First-principles data

CrB-type strontium monogermanide(001) slab, 14.5 Å film
functional: HSE06
calculated band gap: 0.0 eV

Al4N3P [Pm], O substituting for N (site 2 of 3), 1 in 12
functional: r2SCAN
substitution energy: -0.4 eV

ordered Cd₀.₇₅Zn₀.₂₅S₀.₂₅Te₀.₇₅ [Amm2]
functional: OFR2
calculated gap between filled and empty levels: 0.190 eV

ScLaC(010) slab [Pmmn], 9.2 Å film
functional: r2SCAN
surface energy: 0.9 J/m2

PbAt₂ [P6₃mc], ultrathin sheet, 1 layer
functional: r2SCAN+rVV10
electron affinity: 3.7 eV

beta-Sr2SiO4 [P21/c], Mg substituting for Sr (17-fold site), 1 in 16
functional: HISS
calculated widest gap near the Fermi level: 7.032 eV
calculated gap between filled and empty levels: 7.032 eV

Ir₂CaGe₂ [I4/mmm], neutral Ar at an interstitial site, 25-atom cell
functional: PBEsol
density of states within about 0.4 eV of the Fermi level: 0.295 states/eV per atom

Ag2CdGeSe3Te [Cm]
functional: PBEsol
lowest optical phonon at the zone centre (negative if imaginary): 25.38 cm⁻¹